Simulation summary

Na interstitial at the (111) intrinsic stacking fault in gallium(III) arsenide (space group No. 216) (net charge +1 e) was studied in HSE06 on r²SCAN geometries (VASP) (remark: not checked against measurements; uncertain by about 0.005 eV from the potential step across the fault), where its minimum segregation energy over sites in the planar fault, for the side of the polar fault on which the defect has the lower energy, negative if bound to the fault equals -0.449 eV.
The vacancy-H pair (v_O–Hᵢ) in alpha-quartz silicon dioxide (charge 0, spin 1/2, about C1 symmetry, nucleus: O with 2 Si at 1.61 to 1.62 Å, 1.62 Å from the atom with the most spin) was studied in r²SCAN on HSE06 geometries (remark: this charge is never the stable one; in a test radical the isotropic part was over 25% off the all-electron value), where its isotropic hyperfine interaction with the oxygen-17 nucleus equals -68.3 MHz and its ¹⁷O anisotropic hfi parameter (A∥ − a)/2 equals -13.2 MHz.
solid Ti(C5H4Me)2Cl2 (molecular crystal, space group Pnma, 4 formula units per primitive cell, hypothetical packing copied from the Hf analogue) was studied in PBE0-D4//rev-vdW-DF2 (remark: the same calculation in rev-vdW-DF2 missed its lab check on differences between like compounds), where its static sublimation energy without vibrational contributions equals 110.5 kJ/mol, its latent heat of sublimation at 298 K, estimated by subtracting 2RT from the static energy equals 105.5 kJ/mol and its static sublimation energy (D4 dispersion term only) equals 101.3 kJ/mol.
H interstitial near the amorphous Al₂O₃/amorphous InGaZnO₄ interface (site in a-InGaZnO₄ at 4.7 Å from interface no. 1, bound to 1 O in the +1 state and to 1 In plus 1 Zn in the -1 state) was studied in HSE06 (remark: one site in one model; its depth differs with its charge), where its M_tot (spin) for charge state -1 equals 0.00 μ_B, its shortest bond length of the H atom, to Zn, charge state -1 equals 1.813 Å and its IAO partial charge on H (charge state -1) equals -0.35 e.
Within scalar-relativistic PBE0, an isolated pair of neutral Zn and Ir atoms (lowest electronic state found, spin-unrestricted) (remark: unlike r2SCAN's) is found to have a net number of unpaired electrons at 2 Å of 1.
Si_Cu substitutional defect in amorphous Cu₅₀Ta₅₀ (averaged over sites) was studied in PBEsol on r²SCAN geometries (remark: the same calculation in r2SCAN missed its lab check; a learned potential made the glass; only 2 sites gave a value; sites were chosen for an easy hop of the host's atom), where its activation energy offset from copper self-diffusion by vacancy hopping (migration energy difference minus vacancy binding energy) equals -0.13 eV.
A Zn atom (bonded to 4 O; 3.77 Å from the defect) at interstitial H (charge -1; as H on metal; nearest metals Zn at 1.7 Å, Zn at 1.8 Å, Zn at 2.7 Å, Zn at 3.1 Å and Zn at 3.2 Å) in amorphous mixed oxide of indium, gallium and zinc in the atomic proportions 5:1:6 was studied in r²SCAN (remark: such values missed their lab check; a learned potential made the glass; usually not the lowest form at this charge), where its QCC C_Q for Zn-67 equals 29.6 MHz and its asymmetry parameter η of the electric field gradient tensor equals 0.57.
Within ωB97X-D3(BJ), gaseous HfCpMe (name: (cyclopentadienyl)(methyl)hafnium) is found to have a zero-point energy EZP of 3.182 eV.
The N-H pair (N_O–Hᵢ) in c-indium sesquioxide (charge 0, C1 symmetry, local vibrational mode: the highest of 4, mainly a stretch of N-H) was studied in r²SCAN, where its harm. freq. equals 3330 cm⁻¹, its harmonic frequency with the defect's H replaced by D equals 2430 cm⁻¹ and its harmonic wavenumber after ¹⁴N → ¹⁵N isotopic substitution at the defect N atom equals 3323 cm⁻¹.
The N-Se pair (N_Si–Se_Si) in diamond cubic silicon (charge +1, atom: Se with 3 Si at 2.42 Å, part of the defect) was studied in r²SCAN ΔSCF (remark: such values missed their lab check, which had only other elements; one k-point can split like atoms by about 0.3 eV; less sure, as charge may have moved towards the hole), where its Se 3d core-level binding energy shift relative to substitutional Se on the Si site in charge state 0 equals 0.40 eV and its final-state component of the Se 3d CLS (vs. Se_Si with q = 0) equals 0.31 eV.
F on O's site in amorphous In-Ga oxide (In:Ga = 1:1) (charge -1, as a fluoride ion, with two electrons trapped near it, with F bonded to In at 2.18 Å, In at 2.19 Å) was studied in r²SCAN (remark: a learned potential made the glass), where its wavenumber of the highest harmonic normal mode of the defect in a frozen host equals 331 cm⁻¹ and its Bader charge of that F equals -0.80 e.
Within transition-state theory on r²SCAN+rVV10, tetrakis(dimethylamido)hafnium adsorbed on a full inhibitor layer of ethanol (bound by EtOH → C2H5O* + ½ H2; 6.7 per nm²), less one molecule per cell, on clean W(110) (surface cell area 1.48 nm²) (remark: not checked against measurements; the reference layer relaxed to a lower form; with estimated vibrations) is found to have a log10 of the molecular desorption rate constant in s⁻¹ at 150 °C of 11.9.
Si–N bond scission in Si(OH)₃-NHSi(CH₃)₃, a molecular model of SiCN, via acidic hydrolysis with H₃O⁺ in water (extra explicit waters: 3, etchant: 1 M, mechanism: associative) was studied in ωB97M-V/SMD//B3LYP-D4 (remark: this method missed its lab check), where its G_rel of the reactant complex (RC) at 25 °C, with the infinitely separated reactants set to zero equals 1.7 kJ/mol, its free energy of the adduct intermediate relative to the isolated reactants at 25 °C equals 11.5 kJ/mol, its G_rel of the second TS (Si–N bond rupture with 2 H transfers, 25 °C, isolated reactants = 0) equals 40.4 kJ/mol and its ΔG(separated reactants → product complex) at 25 °C equals -58.0 kJ/mol.
Within HSE06 on r²SCAN+rVV10 geometries, the 8-cation-layer CeO₂(100) slab (fluorite, Fm-3m) in vacuum (bare surfaces) (remark: not checked against measurements; the k-mesh can miss a band edge) is found to have an electron affinity measured from the bulk EC to the mean of the two surface vacuum levels of 4.79 eV.
gaseous Ge(SMe)4 (name: tetrakis(methanethiolato)germane) was studied in ωB97M-V//ωB97X-D3(BJ) (remark: not checked against measurements), where its vertical ionization potential equals 8.85 eV, its adiabatic ionization energy equals 8.23 eV, its adiabatic EA equals 0.58 eV and its vertical detachment energy (VDE) of the anion equals 2.01 eV.
P on Se's site in free-standing monolayer WSSe (Janus 2H) was studied in HSE06 (remark: such sites, shapes and spins missed their lab check), where its total spin magnetization for charge state -1 equals 0.0 μ_B, its shortest P–W interatomic distance at charge -1 equals 2.44 Å and its Bader net charge on phosphorus in charge state -1 equals -0.62 e.
the aqueous cleavage of the Mo-O bond of MoO2(OH)-OMoO2OH (a cluster model of MoO3) by water (3 further explicit waters, in pure water, hydrolysis) was studied in ωB97M-V/SMD//B3LYP-D4 (remark: this method missed its lab check; rough, as its top isn't a saddle; the metal has fewer neighbors than in many solids, so may react far more easily than its film; the metal may hold too few waters; ωB97M-V's barriers on metals are below measured ones; forms with a further bridge, which can be much lower, were left out), where its gas-phase electronic term ΔE‡_gas of the Gibbs energy of activation at 25 °C equals -21.5 kJ/mol, its solvation part of ΔG_act (continuum model, T = 25 °C) equals -20.3 kJ/mol, its zero-point correction to the Gibbs free energy barrier at 25 °C equals 12.8 kJ/mol, its thermal enthalpy component of the free energy barrier at 25 °C equals -6.3 kJ/mol and its ΔG‡ − ΔH‡ at 25 °C (entropic term, −TΔS‡) equals 60.7 kJ/mol.
Hf(NMe2)4 adsorbed on aminated monoclinic HfO2(001), with 3.8 bridging NH2 and 3.8 bridging OH per nm² (adsorbed without dissociation, 0.95/nm²) was studied in RPA+rSE@PBEsol//r²SCAN+rVV10 (remark: not checked against measurements; the surface is metastable, as it has a lower form; at best metastable, as a reacted form is lower in r2SCAN+rVV10), where its E_slab+ads − E_slab − E_ads,free equals -1.73 eV.
Within transition-state theory on r²SCAN+rVV10, the reaction Hf(OtBu)4 → C16H35HfO4* + H* (by C-H scission; Hf(OtBu)4 = tetrakis(tert-butoxo)hafnium) at a full inhibitor layer of acetic acid (bound by AcOH → C2H3O2* + ½ H2; 7.6 per nm²), less one molecule per cell, on clean Ru(0001) (surface cell area 1.57 nm², p = 10 Pa) (remark: not checked against measurements; assumes that the H is carried off; with estimated vibrations) is found to have a common logarithm of the net per-site reaction rate in s⁻¹ at 150 °C, competition from other reactions ignored of -17.0, a common logarithm of the net per-site reaction rate in s⁻¹ at 250 °C, competition from other reactions ignored of -14.9 and a common logarithm of the net per-site reaction rate in s⁻¹ at 350 °C, competition from other reactions ignored of -13.4.
Within r²SCAN+rVV10, the reaction Ga* + 3 F* + SiH4(g) → Ga vacancy + GaHF2(g) + SiH3F(g) at a top Ga atom (originally bonded to 3 F and 2 O) on fluorinated β-Ga₂O₃(010) with 11.6×10¹⁴ F/cm² (1.37 nm² supercell) (remark: this method missed its lab check on which materials etch; the surface is metastable, as it has a lower form) is found to have a ΔE_rxn per atom removed (overall reaction) of 4.13 eV.
Within r²SCAN, an O atom (bonded to 1 In, 1 Ga and 2 Zn; 3.34 Å from the defect) at an O vacancy (charge 0; the missing O was bonded to 1 In, 1 Ga and 2 Zn; nearest metals Ga at 1.7 Å, In at 1.9 Å, Zn at 2.0 Å, Zn at 2.6 Å and Ga at 2.8 Å) in amorphous mixed oxide of indium, gallium and zinc in the atomic proportions 2:1:3 (remark: not checked against measurements; a learned potential made the glass; it may ionize in a larger cell; with the core hole its sign may differ) is found to have an initial-state ΔBE(O 1s) vs. the O mean in the defect-free film of 0.27 eV and a ΔEB(O 1s, initial state) with respect to the same site in the defect-free cell of -0.21 eV.
Within B3LYP-D4/C-PCM with no outer waters, aqueous-phase [Ti(C₆H₆NO₆)(OH)(H₂O)] (distorted octahedral, singlet, ligand bound by 1 amine N and 3 carboxyl O; ligand, in any protonation state: nitrilotriacetate) is found to have a highest ν_harm of 3814 cm⁻¹.
the reaction 3/2 [RhCl(CO)2]2(g) + 11/4 Si2H6(g) → Rh3Si4(s) + 3/2 SiCl2(g) + 6 CO(g) + 33/4 H2(g) was studied in ωB97M-V with measured sublimation enthalpies and rev-vdW-DF2's formation energy of the solid (remark: this method missed its lab check), where its ΔrH(298 K) equals -4.63 eV.
Within ωB97M-V//ωB97X-D3(BJ), the polar dissociation of an isolated TaOF₃ molecule to TaOF₂⁺ and F⁻ by electron impact (remark: not checked against measurements) is found to have a thermochemical onset at 0 K of 12.20 eV.
the gas-phase reaction Si(CH3)3(OCH3) + Si(OH)2(OSiH3)2 → Si(CH3)3(OSi(OH)(OSiH3)2) + CH3OH (second reactant: a molecular model of a geminal silanol; surface modeled: silica) was studied in PBE0-D3(BJ)//ωB97X-D3(BJ) (remark: not checked against measurements), where its enthalpy of the singlet transition state relative to the separated reactants at 298 K equals 88.2 kJ/mol.
Within r²SCAN, NiAl (space group Pm-3m) (in shear on (112) along [-1-11], other stresses relaxed) is found to have a length of the most stretched Ni–Ni bond at 17.5% shear strain of 3.192 Å, a length of the most stretched Ni–Ni bond at 21% shear strain of 3.260 Å, a length of the most stretched Ni–Ni bond at 24.5% shear strain of 3.325 Å, a length of the most stretched Ni–Ni bond at 28% shear strain of 3.390 Å, a length of the most stretched Ni–Ni bond at 31.5% shear strain of 3.452 Å and a length of the most stretched Ni–Ni bond at 35% shear strain of 3.509 Å.
Within PBE0-D3(BJ)//ωB97X-D3(BJ), the gas-phase dissociative ionization e⁻ + PH2(NMe2) → PH2 + NMe2⁺ + 2 e⁻ (remark: not checked against measurements; a ground state's spin is unsure; the ion is taken intact, though it has a lower isomer) is found to have a thermochemical onset at 0 K of 11.35 eV.
A Zn atom (bonded to 4 O; 2.59 Å from the defect) (the higher in coupling of 2 such) at interstitial H (charge -1; as a hydroxyl; nearest metals Zn at 2.6 Å, Zn at 2.6 Å, Ga at 2.6 Å, Ga at 2.6 Å and In at 2.9 Å) in amorphous mixed oxide of indium, gallium and zinc in the atomic proportions 1:1:2 was studied in LAK on r²SCAN geometries (remark: such values missed their lab check; a learned potential made the glass; metals trap two of the electrons, and in HSE06 such forms are almost never as stable as charge +1; includes a lasting rearrangement of the glass), where its QCC C_Q for Zn-67 equals 22.1 MHz.
The reaction MoCl5 → MoCl4* + Cl* at a full inhibitor layer of aniline (bound by aniline + OH* → C6H6N* + H2O; 3.6 per nm²) on (0001) surface of wurtzite CoO bearing 5.7 bridging OH groups per square nanometre, representing cobalt native oxide (surface cell area 1.40 nm², p = 10 Pa) was studied in transition-state theory on optB88-vdW//r²SCAN+rVV10 (remark: not checked against measurements; from a constrained structure, not a true saddle; its electronic state is in doubt; other bonds change too; the rate leaves out the wait in a deeper state, so may be far too fast; the top may be a constrained point on the way into the layer; this method nearly closes the oxide's gap; with estimated vibrations), where its log10 of the backward rate constant (s⁻¹) at 400 °C equals 2.6.
Hf₀.₅Zr₀.₅O₂:Zn (Pca2₁, 3.12% cation-site substitution, 1.56% of O sites vacant for charge balance) ((001)-oriented film, ε = +2% (biaxial), one Zr₁₆Hf₁₅ZnO₆₃ special quasirandom structure, monodomain, x1 along the long cell axis, x3 along P referenced to fluorite) was studied in LDA (remark: not checked against measurements), where its effective piezoelectric coefficient d33,f of a clamped film along the film normal equals -5.67 pm/V.
Within r²SCAN+rVV10, a top Mg atom (originally bonded to 5 O) carrying 1 HCOO (the surface has 1 H on its O atoms) on adsorbate-free MgO(100) (1.41 nm² supercell) is found to have a QTAIM charge of the Mg atom of 1.75 e, a total ligand charge by Bader partitioning of -0.90 e, a Mg atom outward displacement of 0.16 Å, a shortest bond length between the Mg atom and the surface of 2.01 Å and a number of bonds still linking the Mg atom to the surface of 5.
the aqueous cleavage of the B-O bond of [B(OH)3-OSiH3]⁻ (a cluster model of borosilicate glass) by water (helped by H3PO4) (1 M etchant, +3 explicit H2O, dissociative route) was studied in r²SCAN-D4/SMD//B3LYP-D4 (remark: this method missed its lab check; the change with temperature is unreliable), where its per-bond log10 TST rate (rate in s⁻¹) for 1 M etchant at T = 80 °C equals 6.1 and its per-bond log10 TST rate (rate in s⁻¹) for 1 M etchant at T = 160 °C equals 7.2.